Calculated properties

| crystal | system | theory | remark | result |
|---|---|---|---|---|
| amorphous In-Ga-Zn oxide (In:Ga:Zn = 4:1:1) | O atom (bonded to 2 In and 1 Ga at 1.82 to 2.16 Å), defect-free, quenched sample 3 | r²SCAN | such values missed their lab check; a learned potential made the glass | ¹⁷O quadrupolar coupling constant C_Q 5.47 MHz; asymmetry ηQ of the quadrupole coupling tensor 0.20 |
| thermal (plasma-free) ALD of Mo on Mo(110), MoOCl3 + SiH(CH3)3 chemistry | doses: 10 Pa for 2 s then 100 Pa for 10 s, with 5 s purges | a mean-field microkinetic model on optB88-vdW//rev-vdW-DF2 (worse than guessing on published processes) | this model missed its lab check; saturation is unsure, as dense layers rebuild the surface; no growth of Mo, with solid C favoured; that may be false, as this functional puts deposition too far uphill | net Mo deposition per ALD cycle at 200 °C 0.00 atoms/nm²; net Mo deposition per ALD cycle at 400 °C 0.00 atoms/nm² |
| amorphous InGaZnO4 surface at a coverage of 6.9 OH per nm² | Hf atom (in Cl2Hf; bonded to 2 Cl, and to 2 O of the surface) of the adsorbed product of the step O-H* + O-HfCl3* → (O)2HfCl2* + HCl (earlier: HfCl4 binds at O-H and loses Cl as HCl), areal coverage of 0.86 per square nanometer | r2SCAN+rVV10 | one small patch, and a learned potential made the glass; the surface is metastable, as it has a lower form; the product may have lower forms | d_min(Hf–Cl) 2.35 angstrom; Hf-Cl bond length (max) 2.37 angstrom; shortest adsorbate–surface Hf–O distance 1.86 angstrom; distance from Hf to the farthest surface O atom bonded to it 1.93 angstrom; height along the surface normal, measured from the adsorbate-free slab's topmost heavy atom 1.1 angstrom |
| initially unpassivated ruthenium (0001) surface with fluorine adsorbed to an areal density of 1.3 atoms/nm² | reaction HF(g) → F(surface) + 1/2 H2(g), 0.76 nm² surface cell | rev-vdW-DF2//r2SCAN+rVV10 | r2SCAN+rVV10 missed its lab check | coverage-averaged reaction energy, 0 → this coverage -0.39 eV |